DFT results

scission of surface-bound AlH(CH3) into surface-bound AlH and CH3 on the Al/Ru termination of RuAl(110) | optB88-vdW//rev-vdW-DF2 (remark: the same calculation in rev-vdW-DF2 missed its lab check) | Ea from the adsorbed reactant 1.53 eV